DFT results

Within r2SCAN, a Ga atom (bonded to 4 O; to 5 O without the defect; 2.58 Å from the defect) at an O vacancy (charge +2; the missing O was bonded to 3 Ga; nearest metals Ga at 2.1 Å, Ga at 2.6 Å, Ga at 2.7 Å, Ga at 3.1 Å and Ga at 3.4 Å) in non-crystalline In-Ga oxide of metal composition In:Ga = 1:5 (remark: such values missed their lab check; a learned potential made the glass; includes a lasting rearrangement of the glass) is found to have a ⁷¹Ga C_Q of 16.7 MHz and an EFG asymmetry parameter η of 0.88. Within RPBE on rescaled PBEsol geometries, the type-B ledge (close-packed, with a triangular microfacet as its riser) on the (111)-oriented surface of NiSi$_2$ (C1 (fluorite) structure, non-reconstructed stepped (553) surface, whole Si-Ni-Si sandwich outermost, stoichiometric one-layer steps between 14.3 Å terraces, energetically most favourable edge in PBEsol halfway between the chemical potential limits, edge coordination down to 6 at Ni) (remark: the same calculation in r2SCAN+rVV10 missed its lab check; not converged with the slab's thickness or the k-mesh) is found to have a step energy per repeat unit along the edge of 276 meV and a step line energy of 71.2 meV/Å. the protolytic cleavage of a ligand from TiCl$_4$ by CH$_3$CH(CH$_3$)OH yielding Ti(CH$_3$CH(CH$_3$)O)Cl$_3$ and HCl in the gas phase was studied in PW6B95-D3(BJ)//ωB97X-D3(BJ) (remark: the same calculation in ωB97M-V missed its lab check on activation energies), where its enthalpic barrier at 298 K from infinitely separated reactants along the singlet reaction path equals 12.3 kJ/mol. The reaction Si-H* + Si(nPr)(OMe)3 → Si-Si(nPr)(OMe)2* + MeOH (ligand exchange on a hydrogen-ended surface) on silicon (100)-(2×1) surface, dimer dangling bonds each saturated by one H (1.18 nm² supercell) was studied in ωB97M-V//r2SCAN+rVV10 (remark: not checked against measurements), where its E$_{ads}$ before reaction (negative = bound) equals -0.60 eV, its energy of reaction between isolated reactants and isolated products equals 0.53 eV, its E(adsorbed products) − E(separated reactants), before desorption equals 0.16 eV and its energy needed to release the adsorbed product into the gas phase equals 0.38 eV. a free-standing (101) film of 8 cation layers cut from polar orthorhombic (Pca21) ZrO2 (polar axis c, with 1 HCl taken up on each face per 37 Å² cell, faces named by its polarization as cut) was studied in r2SCAN+rVV10 (remark: not checked against measurements; the film left that phase as it relaxed, and what it became depends on the search; sensitive to the arrangement of H; the k-mesh can miss a band edge), where its ionization potential (IP) on the positive-polarization side equals 7.77 eV, its IE of the P⁻ face equals 6.98 eV, its electron affinity of the positive polar surface equals 3.60 eV, its electron affinity χ of the negatively poled surface equals 2.81 eV and its calculated electronic band gap (counting any surface states) equals 4.2 eV. Within harmonic transition-state theory on rev-vdW-DF2, the reaction Ir(MeCp)(chd)* → Ir(chd)* + (MeCp)* on Ir(111) precovered with 5.0 O per nm² (1.61 nm² cell, chd: 1,3-cyclohexadiene) (remark: this method missed its lab check on clean surfaces' barriers; the barrier may be too high, as the path starts above the reactants' lowest state; any barrier to entering the layer is left out; DFT didn't follow the whole path; may be too fast, as any rise to the separated fragments isn't counted) is found to have a log10(reaction probability per collision from the gas) at 300 °C, site blocking by the layer ignored of -0.2. The reaction F* + H* → HF (ligand's removal by adsorbed hydrogen; following HF → F* + H*) on uncovered Mo(110) surface (1.12 nm² supercell) was studied in r2SCAN+rVV10, where its R(H-F) in the transition-state geometry, new bond equals 1.16 Å, its TS bond length r(H–Mo), shortest of 3 bonds broken in the reaction equals 2.35 Å, its length of the longest of 3 scissile H–Mo bonds in the TS geometry equals 4.05 Å, its TS bond length r(F–Mo), shortest of 3 bonds broken in the reaction equals 2.20 Å, its length of the longest of 3 scissile F–Mo bonds in the TS geometry equals 3.71 Å and its lower bound on the magnitude of the imaginary frequency at the transition state equals 1004 cm⁻¹. Within r2SCAN, a free-standing (111) nanofilm (thickness 1.07 nm) of AlNi (space group Pm-3m, No. 221) (13 atomic layers, Al-terminated on both sides, ordered H adlayer of 7.1 atoms/nm² on the top surface, T = 300 K, transport along [10-1], projected onto atomic spheres) is found to have a fraction of the ballistic conductance carried by layer 6 from the top (Ni) of 13.3 %, a fraction of the ballistic conductance carried by layer 7 from the top (Al) of 1.2 %, a fraction of the ballistic conductance carried by layer 8 from the top (Ni) of 15.9 %, a fraction of the ballistic conductance carried by layer 9 from the top (Al) of 1.3 %, a fraction of the ballistic conductance carried by layer 10 from the top (Ni) of 16.1 % and a fraction of the ballistic conductance carried by layer 11 from the top (Al) of 1.6 %.